DFT results

| Formula | Space group | System | Functional | Result |
|---|---|---|---|---|
| sapphire (Al2O3) | - | Ta_Al defect, -1 charge state, S = 3/2, symmetry close to C3 | HSE06 | net unpaired spin on all aluminum atoms combined 0.14 electrons; net unpaired spin on all oxygen atoms combined 0.81 electrons; net unpaired spin on all tantalum atoms combined 2.04 electrons |
| wurtzite AlN | P63mc | Co on Al's site, charge -1, spin 3/2, about C3v symmetry | DD-PBE0 on HSE06 geometries | net unpaired spin on all aluminum atoms combined 0.07 electrons; net unpaired spin on all cobalt atoms combined 2.64 electrons; net unpaired spin on all nitrogen atoms combined 0.29 electrons |